Simulation summary

[HSE] Ba3LaAg4 (P4/mmm), neutral Ba-on-La antisite, 32-atom cell, from the pure elements (remark: doubtful: it includes the strain energy of another functional's geometry): formation enthalpy = 0.3 eV
[HSE] Mg₂Cd₃Se₃Te₂(11-20) surface (R3m), 6.6 Å film: surface energy γ = 0.3 J/m²
[r²SCAN] Sn₅Ge₇ (tin germanide) (P2), P_Ge (site 4 of 4), 1 in 14: lattice constant a = 6.076 Å, unit cell dimension b = 6.060 Å, unit cell dimension c = 9.570 Å, average bond length at the dopant site (4 nearest neighbors) = 2.553 Å, per-atom volume change ΔV/V0 = 0.175 %
[r²SCAN] IrCoGa2 (Fm-3m), neutral H interstitial, 32-atom cell: maximum host-atom displacement = 0.183 Å
[GGA-PBEsol] Nb₂NiAs (niobium nickel arsenide) (P2₁/m), (010) facet, 5.4 Å film: theoretical band-gap energy = 0.0 eV
[optPBE-vdW] Cu₂In₂Te₃S (C2): formation energy from the elements = -0.3 eV atom⁻¹
[mTASK] ScAlN₂ (scandium aluminum nitride) (P2/m), neutral v_N (site 2 of 4), 48-atom cell (remark: doubtful): theoretical largest gap near EF = 1.216 eV
[BLYP] intermetallic Au₅Ag₄In₃ (Cm), neutral Au_Ag (next to 3 Ag, 6 Au and 3 In), 36-atom cell (remark: doubtful): DOS near EF (about ±0.4 eV) = 0.265 states/eV per atom
[r²SCAN] Ni₂VPO₇ (Cm), neutral Va_O (site 3 of 5), 33-atom cell: total magnetic moment per cell = 12 μ_B, maximum spin magnetic moment on a single atom = 1.692 μ_B
[r²SCAN+rVV10] HfMo₂Ti₂S₅Se₅ (Cm): mean separation ⟨d⟩ between hafnium and its 6 closest neighbors = 2.611 Å, mean separation ⟨d⟩ between molybdenum and its 6 closest neighbors = 2.517 Å
[GGA-PBEsol] V₃GaC₂ (vanadium gallium carbide) (P6₃/mmc), neutral Va_Ga, 48-atom cell: DOS near EF (about ±0.4 eV) = 0.555 states/eV per atom
[r²SCAN+rVV10] SrRhO6I (P312): conduction-band effective mass = 0.92 mₑ
[SOGGA] intermetallic PtPd₂Ag₃ (P-3m1) (remark: doubtful): DOS near EF (about ±0.4 eV) = 0.633 states/eV per atom
[HSE] Mg₃InAlO₆ (magnesium indium aluminum oxide) (R3m), neutral Mgᵢ, 33-atom cell, from the pure elements (remark: doubtful: it includes the strain energy of another functional's geometry): formation enthalpy = 2.4 eV
[r²SCAN] Mg2CuAs2O8 (P-1), (001) surface, 12.4 Å film: ionization energy = 7.5 eV
[r²SCAN] intermetallic Zr₅Ir₃ (P6₃/mcm), Hf_Zr (8-fold site), 1 in 20: substitution energy = -0.1 eV
[r²SCAN+rVV10] TiMnTe₄ (titanium manganese telluride) (P-3m1), Nb_Ti, 1 in 4 (remark: doubtful): total magnetic moment per cell = 12.41 μ_B
[GGA-PBEsol] SrNi₂Ge (strontium nickel germanide) (P6₃/mmc), Ag_Ni, 1 in 16: substitution energy = 0.7 eV
[TM] NbRuP (Pnma): theoretical band-gap energy = 0.0 eV
[GGA-PBEsol] YMn₄Si₂ (yttrium manganese silicide) (Cmmm), (110) facet, 14.7 Å film: work function = 5.0 eV
[r²SCAN] HfTiO₄ (hafnium titanium oxide) (P2₁), neutral v_O (site 4 of 4), 24-atom cell, from the pure elements: formation enthalpy = 5.6 eV
[HSE] Hf₃ZrO₈ (hafnium zirconium oxide) (Pm), neutral Zr_Hf (site 3 of 3), 48-atom cell, from the pure elements (remark: doubtful: it includes the strain energy of another functional's geometry): formation enthalpy = 0.1 eV
[MS-B86bl] intermetallic Co₃PdNi (Cmcm): DOS near EF (about ±0.2 eV) = 0.746 states/eV per atom, spin polarization P close to the Fermi level = -59.99 %, maximum spin magnetic moment on a single atom = 1.906 μ_B
[r²SCAN+SOC] TaSi₇C₈ (R3m), N_C (site 7 of 8), 12.5% N: DOS near EF (about ±0.4 eV) = 0.104 states/eV per atom